DFT results

| crystal | symmetry | system | functional | remark | result |
|---|---|---|---|---|---|
| clean Rh(111) surface | - | surface Rh atom (bonded to 9 Rh, and to N of the adsorbate; 0.1 Å above the adsorbate-free surface's top heavy atom; one of 3 alike) beside intact adsorbed NO, θ = 1.01 nm⁻² | r2SCAN ΔSCF on r2SCAN+rVV10 geometries | - | Rh 3d5/2 binding energy (referenced to the Fermi level, calibrated to one measured line) 307.00 eV; Rh 3d5/2 core-level shift with respect to the substrate line -0.22 eV; ΔBE_initial(Rh 3d5/2) vs. substrate peak -0.36 eV; ΔBE_final(Rh 3d5/2) vs. substrate peak 0.14 eV |
| gaseous CuMe2 | - | name: dimethylcopper | ωB97X-D3(BJ) | - | distance from central Cu to ligand C 1.938 Å; angle C-Cu-C 130 deg |
| bixbyite In2O3 | Ia-3, #206 | C(O)–C(O) center, defect charge of +2 | r2SCAN | such values missed their lab check | initial-state contribution to the O 1s XPS binding-energy shift from the pristine crystal, averaged over 2 atoms 2.9 Å from the defect centre 0.58 eV; initial-state contribution to the O 1s XPS binding-energy shift from the pristine crystal, averaged over 2 atoms 3.2 Å from the defect centre 0.82 eV; initial-state chemical shift of the oxygen 1s binding energy for one atom 3.4 Å from the centre of the defect, referenced to the perfect lattice 0.73 eV; initial-state contribution to the O 1s XPS binding-energy shift from the pristine crystal, averaged over 2 atoms 3.6 Å from the defect centre 1.14 eV; initial-state contribution to the O 1s XPS binding-energy shift from the pristine crystal, averaged over 2 atoms 3.9 Å from the defect centre 0.99 eV |
| fluorine-passivated α-Al2O3(0001) with 10.2 fluorine atoms per nm² | - | reaction Al* + F* + HI(g) → AlI* + HF(g) at a top Al atom (originally bonded to 3 F and 3 O), after surface restructuring, in a cell of 1.37 nm² | RPBE//r2SCAN+rVV10 | not checked against measurements; the starting site has a lower form; the surface has many rebuilt forms, and lower ones may exist | reaction energy of the ligand's uptake 0.57 eV |
| ScI3* + AlCl2* → AlCl2I* + ScI2* step on the (111) surface of Al3Sc with mixed Al/Sc termination | - | - | RPBE//rev-vdW-DF2 | the barrier may be too low, as DFT didn't follow the whole path; a lower minimum lies just before the saddle; the top lies below the separated reactants or products | ΔE‡ from the separately adsorbed reactants 0.66 eV |
| reaction of Si(OH)3(N(SiH3)2) with H2O2 in water to yield Si(OH)3(OOH) and SiH3(NHSiH3) | - | undissociated solutes at 1 mol L⁻¹ in pure water, no explicit solvent molecules | ωB97M-V/SMD//B3LYP-D4 | checked against only a few measurements | Gibbs free energy of reaction at 25 °C -15.9 kJ/mol; electronic reaction energy -5.2 kJ/mol |
| (501)/[010] STGB in C11b WSi2 | - | - | r2SCAN + Landauer transport | this method missed its lab check on pure metals' clean boundaries; sensitive to the cell, as the crystal has few channels; may not be converged | area-specific resistance 8.13 fΩ m²; mean electron reflectivity 51.6 %; conductance per area from the Landauer formula 0.06348 ×10¹⁵ S/m² |
| amorphous Si3N4 with 4.3×10¹⁴ cm⁻² NH2 and 4.3×10¹⁴ cm⁻² NH | - | reaction N-H* + Si2H6 → N-SiH2(SiH3)* + H2, 1.16 nm² surface unit cell, gas-phase pressure of 10 Pa | transition-state theory on HSE06-D3(BJ)//r2SCAN+rVV10 | not checked against measurements; its edge-sharing tetrahedra may be unusually reactive; one patch of a glass that a learned potential made; the slab has a lower form | log10 of the rate coefficient for desorption of the gaseous product in s⁻¹ at 250 °C 12.8 |
| RuAl | Pm-3m | (201) surface, unreconstructed, vicinal to Al-ended (100), lowest-energy edge termination in PBEsol at midway chemical potentials, whose least coordinated atom is Al with 6 neighbours, with 0.5 more Al atoms per period than the crystal and its terraces would have | RPBE on rescaled PBEsol geometries | not checked against measurements | γ_surf (chemical potentials midway between the pure elements' limits) 1.7 J/m^2 |
| O vacancy near the interface of m-HfO2(001) on a-SiO2 | - | 1.7 Å from interface 2 on the m-HfO2 side, 3-fold Hf-coordinated site | HISS | one site in one model; a metastable level in HSE06; the same calculation in HSE06 missed its lab check | E(0/-1) − Ev, m-HfO2 6.36 eV; E(-1/-2) − Ev, m-HfO2 6.28 eV |
| gamma-InSe | R3m | interstitial Ru | HSE06 | - | r_min(Ru–Se), charge state q = +1 2.73 Å |
| HCl adsorbed on chlorinated rutile TiO2(110) with 2.6 terminal and 2.6 bridging Cl per nm² | - | undissociated, 0.87 molecules/nm² | r2SCAN+rVV10 | - | shortest Cl-Ti bond length between adsorbate and surface 2.61 Å; d_min(H···Cl) of Cl-H···Cl hydrogen bonds, adsorbate H to acceptor 1.81 Å; largest Cl-H bond length change, adsorbed minus free molecule 0.103 Å |
| low-density non-crystalline InGaZnO4 (mass density 5.53 g/cm³) | - | O atom (bonded to 2 Ga and 1 Zn; 3.12 Å from the defect) at an O vacancy (charge 0; the missing O was bonded to 1 In and 2 Ga; nearest metals Ga at 1.6 Å, In at 1.7 Å, Ga at 2.5 Å, Zn at 3.0 Å and Ga at 3.5 Å) | r2SCAN | not checked against measurements; a learned potential made the glass; with the core hole its sign may differ | initial-state O 1s core-level shift (CLS) from the mean O binding energy in the defect-free film 0.26 eV; O 1s binding energy shift in the initial-state approximation, relative to the same atom without the defect 0.09 eV |
| gaseous Nb(NMe2)⁺ | - | quartet, cation of: (dimethylamido)niobium | ωB97X-D3(BJ) | - | ZPE correction 2.232 eV |
| C6H5O3⁻ binding to [Al(H2O)6]³⁺ in water to give [Al(C6H5O3)(H2O)4]²⁺ with release of 2 H2O | - | ligand, in any protonation state: maltolate | ωB97M-V/SMD//B3LYP-D4 with 12 explicit outer waters | this method missed its lab check; the method's mean absolute error on like measurements is 1.8 log units | log10 of the stability constant at 25 °C 12.6; ΔrG⦵(25 °C) -71.7 kJ/mol |
| F at the Rh(111)/bilayer graphene coincidence interface | - | 1 solute per 0.81 nm², 13:16 surface-cell coincidence, twist 13.9°, graphene strain -1.6% and -1.6% | rev-vdW-DF2 | the same calculation in r2SCAN missed its lab check; an idealized interface, with no sites tried inside the graphene | Rice-Wang cohesion enhancement per segregant atom on the graphene fracture face (negative values indicate embrittlement) 1.15 eV |
| clean (100)-oriented TiN surface | - | reaction Mo(cht)(CO)3 → C10H7MoO3* + H* (by C-H scission, on the surface's metal atoms; Mo(cht)(CO)3 = tricarbonyl(cycloheptatriene)molybdenum) at a full inhibitor layer of acetic acid (bound by AcOH → C2H3O2* + ½ H2; 5.6 per nm²), less one molecule per cell,, 1.78 nm² surface unit cell, gas-phase pressure of 10 Pa | transition-state theory on r2SCAN+rVV10 | not checked against measurements; with estimated vibrations | Arrhenius parameter Ea for the rate constant from the adsorbed state at 250 °C 2.32 eV; log10(ν / s⁻¹) of the reaction out of the adsorbed state at 250 °C 13.1; log10 of the first-order rate constant for reaction of the adsorbed species, in s⁻¹, at 250 °C -9.2; log10 of the reverse rate constant in s⁻¹ at 250 °C 11.5; log10 of the reactive uptake coefficient at 250 °C -18.1 |
| Ag monomer on Pd(111) | - | - | RPBE | the same calculation in r2SCAN+rVV10 missed its lab check on barriers; the slab's magnetism may be an artefact | Ed (hopping, easiest direction) 0.072 eV |
| aqueous half-reaction [Sn(OH)(H2O)5]³⁺ + 2 e⁻ ⇌ [Sn(OH)(H2O)3]⁺ + 2 H2O | - | - | r2SCAN-D4/SMD//B3LYP-D4 with no outer waters and a literature proton hydration energy | the same calculation in ωB97M-V/SMD missed its lab check; the method's mean absolute error on like measurements is 0.26 V | standard potential E° vs. SHE 0.85 V |
| polar orthorhombic (space group No. 29) HfO2 with Sn on 6.25% of cation sites and uncompensated V_O on 3.12% of the O sublattice | - | mechanically free, single SQS configuration Hf30Sn2O62, uniform polarization flip, spacer layers turn polar and polar layers turn into spacers | r2SCAN+rVV10 | - | average anion displacement relative to the cations 0.537 Å; average effective charge carried by an anion during switching -1.96 e |
| gaseous GeCl2 | - | name: germanium dichloride | PBE0-D3(BJ)//ωB97X-D3(BJ) | not checked against measurements | adiabatic ionisation energy 10.03 eV; vertical EA 1.22 eV; adiabatic electron affinity 1.48 eV; vertical detachment energy of the anion 1.68 eV |
| In-Ga-O in the amorphous phase (In:Ga at. ratio 2:1) | - | O atom (bonded to 3 In and 1 Ga; 3.37 Å from the defect) at an O vacancy (charge 0; the missing O was bonded to 3 In and 1 Ga; nearest metals In at 1.7 Å, In at 2.0 Å, Ga at 2.2 Å, In at 2.7 Å and Ga at 3.3 Å) | r2SCAN | not checked against measurements; a learned potential made the glass; includes a lasting rearrangement of the glass; with the core hole its sign may differ | initial-state O 1s core-level shift (CLS) from the mean O binding energy in the defect-free film 0.34 eV; O 1s binding energy shift in the initial-state approximation, relative to the same atom without the defect -0.20 eV |
| wurtzite GaN | - | Si(i), charge state +4, free-carrier scattering neglected, defect concentration 1 × 10²⁰ cm⁻³, directionally averaged | PBEsol (partly with r2SCAN force constants) + T-matrix and Boltzmann transport | the same calculation in r2SCAN missed its lab check on dopants that give free carriers; the defect's scattering is probably a little low | κ_lat at 300 K with defect-induced IFC changes alone (defect mass set to zero) 78.5 W/m·K |
| MgO:Be (rock salt, 4 Be_Mg in 16 f.u.) | - | one quasi-random supercell, film orientation: (001), biaxial strain: +2%, space group: P1, pseudocubic axes: a ≤ b | PBEsol | the same calculation in r2SCAN+rVV10 missed its lab check; r2SCAN+rVV10 missed a lab check of how strain shifts anatase's soft mode | frequency of the a-polarised soft phonon 303 cm⁻¹; ω_soft (E ∥ b) 248 cm⁻¹; polar soft-mode frequency ωSM along c 489 cm⁻¹; fractional soft-mode contribution to ε_ion along a 0.11; relative weight of the soft mode in the phonon part of the permittivity (E ∥ b) 0.12; fractional soft-mode contribution to ε_ion along c 0.07 |